| formula | space group | case | functional | remark | energy of H2O's fragments side by side in r2SCAN [eV] |
|---|---|---|---|---|---|
| VFe<sub>2</sub>B<sub>4</sub> | Immm, #71 | (001) facet | r²SCAN | on (001), next to Fe | -0.39 |
| MnFe<sub>3</sub>Al<sub>4</sub> | P4/mmm, #123 | (104) facet | r²SCAN | on (104), O next to Al, H to Fe | -1.17 |
| Sr<sub>3</sub>Ni<sub>2</sub>Ga<sub>3</sub> | C2/m, #12 | (001) facet | r²SCAN | on the Sr side of (001), O next to Sr, H to Ni | -2.59 |
| Cu3Ag2 | P4/m | (121) surface | r²SCAN | on (121), next to Ag and Cu | -0.14 |
| LiRu2B2 | Cmmm | (010) surface | r²SCAN | on the Li side of (010), O next to Li, H to Ru | -2.16 |
| Fe<sub>2</sub>Co<sub>2</sub>Al | I4/mmm, #139 | (110) facet | r²SCAN | on (110), next to Co and Fe | -1.37 |
| L12 Pt<sub>3</sub>In | Pm-3m, #221 | (111) facet | r²SCAN | on (111), O next to In and Pt, H to Pt | 0.12 |
| Ta4FeSi | P4/mcc | (211) surface | r²SCAN | on (211), O next to Ta, H to Fe and Ta | -2.89 |
| HfZr<sub>2</sub>N | Cmc2<sub>1</sub>, #36 | (010) facet | r²SCAN | on (010), next to Hf and Zr | -3.58 |
| Pd<sub>2</sub>Tl | Pnma, #62 | (210) facet | r²SCAN | on (210), O next to Pd and Tl, H to Pd | 0.04 |
| Zr<sub>15</sub>N<sub>16</sub> | P-1, #2 | (13-1) facet | r²SCAN | on (13−1), O next to Zr, H to N | -1.83 |
| Mn<sub>2</sub>Ir | Cmcm, #63 | (131) facet | r²SCAN | on (131), O next to Mn, H to Ir | -1.79 |
| Ta2W5Mo5 | C2/m | (001) surface | r²SCAN | on the TaWMo side of (001), O next to Ta, H to Mo and W | -2.00 |
| Mn<sub>5</sub>Ge<sub>3</sub> | P6<sub>3</sub>/mcm, #193 | (0001) facet | r²SCAN | on (0001), next to Mn | -1.27 |
| strontium oxyorthosilicate | I4/mcm, #140 | (112) facet | r²SCAN | on (112), O next to Sr, H to O | -1.24 |
| Mo<sub>2</sub>CoB<sub>2</sub> | Immm, #71 | (112) facet | r²SCAN | on (112), nearest to B and Mo | -1.62 |
| HfZrTc<sub>2</sub> | Fm-3m, #225 | (110) facet | r²SCAN | on (110), O next to Hf, Tc and Zr, H to Hf and Tc | -3.08 |
| Sr<sub>3</sub>Rh<sub>2</sub>Sn<sub>7</sub> | Cmmm, #65 | (151) facet | r²SCAN | on (151), O next to Sn and Sr, H to Rh and Sr | -0.80 |
| C54 titanium digermanide | - | (131) facet | r²SCAN | on (131), O next to Ti, H to Ge | -1.29 |
| MnRuAs<sub>2</sub> | P2<sub>1</sub>/m, #11 | (10-1) facet | r²SCAN | on (10−1), next to Mn | -0.61 |
| Heusler CuAuZn2 | Fm-3m | (110) surface | r²SCAN | on (110), O next to Cu and Zn, H to Au, Cu and Zn | -0.37 |
| HfTi3C4 | C2/m | (31-1) surface | r²SCAN | on (31−1), O next to Hf, H to C | -1.29 |
| HfTi<sub>2</sub>AlN | Cmcm, #63 | (130) facet | r²SCAN | on (130), O next to Al and Hf, H to Hf and Ti | -2.67 |
| Ti<sub>4</sub>Ta<sub>2</sub>C<sub>5</sub> | C2/m, #12 | (131) facet | r²SCAN | on (131), O next to Ta and Ti, H to C | -1.43 |
| Mg<sub>2</sub>RhIn<sub>5</sub> | Cmcm, #63 | (001) facet | r²SCAN | on (001), next to In and Mg | -0.18 |
| chalcopyrite ZnSiSb<sub>2</sub> | - | (110) facet | r²SCAN | on (110), O next to Si, H to Sb | -1.52 |
| rhombohedral NdFe12B6 | R-3m | (02-21) surface plane | r²SCAN | on (02−21), O next to Fe and Nd, H to Fe | -2.18 |
| Hf<sub>2</sub>CN | R-3m, #166 | (10-14) facet | r²SCAN | on (10−14), O next to Hf, H to C | -1.36 |
| Mn3Co3Ga2 | R3m | (11-20) surface | r²SCAN | on (11−20), O next to Mn, H to Co and Mn | -1.48 |
| Hf4C3N | R-3m | (01-18) surface | r²SCAN | on (01−18), O next to Hf, H to C | -1.54 |
| GdNiC2 | Amm2 | (111) surface | r²SCAN | on the GdNi side of (111), O next to Gd and Ni, H to C | -2.11 |